First-principles data

compound & symmetry & system & functional & remark & result \\
\hline
MnCo$_{2}$Al & Fm-3m, #225 & - & PBEsol & - & spin polarisation near the Fermi level 68.58 %; largest spin moment on one atom 2.588 μB \\
Rh$_{2}$CuAl$_{3}$ & P4/mmm, #123 & - & OFR2 & - & density of states within about 0.2 eV of the Fermi level 0.234 states/eV per atom \\
ordered In$_{0.25}$Al$_{0.75}$P$_{0.5}$As$_{0.5}$ & R3m, #160 & - & HSE06 & - & volume 23.0 Å³ per atom \\
MgNi & P63/mmc & - & r²SCAN & - & formation energy -0.10 eV per atom \\
Sc2NbSi2 & P4/mbm & (100) surface, 13.7 Å film & optPBE-vdW & doubtful: it includes the strain energy of another functional's geometry & surface energy 2.20 J/m² \\
PtS$_{2}$ & Pbca, #61 & two-dimensional (2D) nanosheet, 3-layer stack & LDA & - & electron affinity 4.36 eV \\
(101) Sr$_{4}$AuGa surface & P4/mmm, #123 & 11.1 Å thin film & PBEsol & - & density of states within about 0.2 eV of the Fermi level 1.083 states/eV per atom \\
LaPt2Zn4 & P42/mnm & - & PET-OMat-S (machine-learned potential) & - & shear modulus (Hill average) 22.32 GPa; Young's modulus (Hill average) 62.18 GPa; elastic constant C11 112.8 GPa; elastic constant C12 84.12 GPa; elastic constant C13 85.05 GPa; elastic constant C33 145.0 GPa \\
Cd$_{5}$HgS$_{3}$Se$_{3}$ & P3m1, #156 & neutral cadmium on the mercury site (CdHg), 48-atom cell, μ$_{i}$ = μ$_{i}$(pure element) & PBEsol & - & formation energy -0.76 eV \\
(010) ordered In$_{0.2}$Ga$_{0.2}$Al$_{0.6}$Sb surface & Imm2, #44 & 8.8 Å thin film & PBEsol+D3(BJ) & - & ionization potential 4.73 eV \\
Zr$_{2}$Ti$_{4}$NbN$_{7}$ & Immm, #71 & substitutional manganese impurity at the titanium site (MnTi) (site 1 of 2), Mn doping level: 12.5% & PBEsol+DMFT & - & largest lasting moment of a d shell in the paramagnet 4.501 μB; largest instantaneous moment of a d shell 4.560 μB \\
Fr$_{2}$NaTlCl$_{6}$ & Fm-3m, #225 & - & PET-MAD-S 1.6 (machine-learned potential) & - & bulk modulus 27 GPa \\